DFT results

| Formula | Symmetry | System | Functional | Remark | Formation energy [eV/atom] | experimental value |
|---|---|---|---|---|---|---|
| ZrTiGe2 | Pmmn, no. 59 | - | DFT-PBEsol | - | -0.61 | - |
| PbCdI4 | P2/m | - | DFT-PBE | doubtful: it includes the strain energy of another functional's geometry | -0.74 | - |
| NbTaCSi | R3m, no. 160 | - | DFT-PBE | - | -0.43 | - |
| ScYO3 | R3c | - | PW91 | - | -3.67 | - |
| Ca2CdZnSe4 | P4/mmm | - | DFT-PBE | - | -1.16 | - |
| Fe5CoB6 | Amm2 | - | PET-OMat-S (machine-learned potential) | - | -0.37 | - |
| YAg2ScH8 | I-4, no. 82 | - | PET-MAD-S 1.6 (machine-learned potential) | - | -0.25 | - |
| W3VS5Se3 | P3m1, no. 156 | - | PBE+D3(BJ) | - | -0.83 | - |
| WTiSe2Te2 | P3m1 | - | r²SCAN+D3(BJ) | - | -0.62 | - |
| KLaSn2O6 | P4/mmm, no. 123 | - | vdW-DF | doubtful: it includes the strain energy of another functional's geometry | -2.10 | - |
| epsilon-TaN | P-62m, no. 189 | - | DFT-PBEsol | - | -1.37 | TaN (hexagonal): formation enthalpy -251 kJ/mol (298 K) |
| MgEu2Ru2 | P4/mbm | - | PBE+U | - | 0.26 | - |
| CaNdZnTaO6 | F-43m, no. 216 | - | DFT-PBE | - | -2.60 | - |
| BaSnO2Te | P4/mmm | - | PBE+D3(BJ) | - | -1.17 | - |
| D03 Cu3Sn | - | - | PET-OMat-S (machine-learned potential) | - | 0.06 | Cu3Sn (phase not stated): formation enthalpy -30.1 kJ/mol |
| ZrMoSeTe3 | P3m1 | - | PET-OMat-S (machine-learned potential) | doubtful: it includes the strain energy of another functional's geometry | -0.61 | - |
| HfGeSi4N8 | I-4 | - | DFT-PBEsol | - | -1.02 | - |
| Zr2S3Se | R3m, no. 160 | - | optB88-vdW | doubtful: it includes the strain energy of another functional's geometry | -1.53 | - |
| CsRbFe4As4 | C2/m, no. 12 | FM | DFT-PBE | doubtful: it includes the strain energy of another functional's geometry | -0.24 | - |
| Al4PNS3 | P-6m2, no. 187 | - | DFT-PBE | - | -0.36 | - |
| SrZnRuO4 | I4mm, no. 107 | - | revPBE | - | -1.37 | - |
| YAg4In | F-43m, no. 216 | - | DFT (LDA) | - | -0.29 | - |
| Hf2N2S | P63/mmc, no. 194 | - | PET-OMAD-S (machine-learned potential) | - | -1.90 | - |
| HfZrTi2O8 | Pm | - | DFT-PBEsol | - | -3.24 | - |
| c-HfO2 | - | - | DFT (LDA) | doubtful: it includes the strain energy of another functional's geometry | -3.85 | HfO2 (phase not stated): formation enthalpy -273.6 kcal/mol (298.15 K, combustion calorimetry) |
| In2AlP2Sb | P3m1, no. 156 | - | PBEsol+D3(BJ) | doubtful: it includes the strain energy of another functional's geometry | -0.09 | - |
| ZrSnTe4 | P-3m1 | - | DFT (LDA) | doubtful: it includes the strain energy of another functional's geometry | -0.46 | - |
| MoReS2Se2 | P3m1, no. 156 | - | DFT-PBE | doubtful: it includes the strain energy of another functional's geometry | -0.47 | - |
| Sr2HfRuO6 | I4/m, no. 87 | - | DFT-r2SCAN | doubtful: it includes the strain energy of another functional's geometry | -2.84 | - |
| FeTaO4 | Cmm2 | - | DFT (LDA) | not the ground state; doubtful: it includes the strain energy of another functional's geometry | -2.40 | - |
| In4AlP2As3 | I-4m2 | - | DFT-PBEsol | - | -0.24 | - |
| Fe3CoPt4Mn4 | Pmm2, no. 25 | - | DFT-PBE | - | -0.06 | - |